[HSE06] calcium fluorotitanate (CaTiF6) [Fm-3m], on the lattice of CaWF6: calculated band gap = 6.84 eV
[HSE06] Pb2H3Cl [P-3m1]: onset of strong absorption (10 per μm) = 2.519 eV, reflectance at 589 nm = 30.00 %, refractive index at 589 nm = 3.422, extinction coefficient at 589 nm = 0.000, refractive index at 193 nm = 1.393, extinction coefficient at 193 nm = 2.399
[rVV10] Pd6CoFe [P4/mmm], -2.25% biaxial strain in the (001) plane: energy relative to the unstrained cell = 8.812 meV/atom, mean in-plane stress, positive in tension = -4.303 GPa
[HSE06] BiAl3Te2 [I4/mmm]: density of states within about 0.2 eV of the Fermi level = 0.264 states/eV per atom
[MACE-MPA-0 (machine-learned potential)] Ni2RuSi4 [R-3m]: volume = 13.6 Å³ per atom
[evGW@r2SCAN] CrW2Se4Te2 [P3m1], +0.75% biaxial strain in the (0001) plane: calculated smallest direct gap = 0.638 eV
[r²SCAN] SnInPS6 [R3]: volume = 20.9 Å³ per atom
[HSE06] silver hydrogen fluoride (AgHF2) [P6_3/mmc]: elastic constant C13 = 35.05 GPa, elastic constant C33 = 60.38 GPa, elastic constant C44 = 4.22 GPa, Poisson's ratio (Hill average) = 0.429, longitudinal speed of sound in a polycrystal = 3.292 km/s